DFT results

unterminated α-Al2O3(0001), one impact of a neutral 50 eV Ar atom, incident along the normal, aimed at a point 0.1 Å from the highest Al atom, on a line that passes 0.10 Å from Al at the top and 1.61 Å from O 0.1 Å below the top, slab at 0 K; r2SCAN molecular dynamics (remark: not checked against measurements; one trajectory, not a mean); number of substrate bonds left broken 0.00
initially bare Si(100), with buckled dimers (p(2×2)), after adding 13.5 F per nm², one impact of a neutral 15 eV Ar atom, incident along the normal, aimed at a point 0.1 Å from the highest atom, which is F, on a line that passes 0.10 Å from F 1.0 Å above the top and 1.01 Å from Si 0.2 Å below the top, slab at 0 K; PBEsol molecular dynamics (remark: not checked against measurements; one trajectory, not a mean); number of original slab bonds still broken between the remaining atoms after relaxation 2; new-bond count of the slab between retained atoms, after relaxing 2
bare (100)-oriented TiN surface, one impact of a neutral 25 eV O atom, incident along the normal, aimed at a point 0.1 Å from the highest Ti atom, on a line that passes 0.10 Å from Ti 0.2 Å below the top and 0.10 Å from N 2.2 Å below the top, slab at 0 K; r2SCAN molecular dynamics (remark: not checked against measurements; the pseudopotentials make the closest collision's repulsion too high; one trajectory, not a mean); number of substrate bonds left broken 0.00